Rb2AgIrCl6 (Fm-3m), gap: HSE06, wavelength: 589, thickness: 500 | an independent-particle absorption spectrum with spin-orbit coupling (PBE, with HSE06's shift) | calculated energy of the absorption threshold above the fundamental gap, including spin–orbit interaction 0.67 eV | variation of the optical absorption onset with polarisation (SOC included) 0.00 eV | absorption coefficient at 589 nm with SOC 0.01 per μm | maximum theoretical photovoltaic efficiency of a 500 nm thick absorber layer including spin-orbit coupling 7.8 % | SOC-included refractive index at a wavelength of 589 nm 2.16 | SOC-included refractive-index anisotropy Δn at 589 nm 0.000
α-PbF2 (Pnma), gap: HSE06, wavelength: 589, thickness: 500 | an independent-particle absorption spectrum with spin-orbit coupling (PBE, with HSE06's shift) | calculated energy of the absorption threshold above the fundamental gap, including spin–orbit interaction 0.32 eV | variation of the optical absorption onset with polarisation (SOC included) 0.03 eV | absorption coefficient at 589 nm with SOC 0.00 per μm | maximum theoretical photovoltaic efficiency of a 500 nm thick absorber layer including spin-orbit coupling 0.0 % | SOC-included refractive index at a wavelength of 589 nm 1.98 | SOC-included refractive-index anisotropy Δn at 589 nm 0.021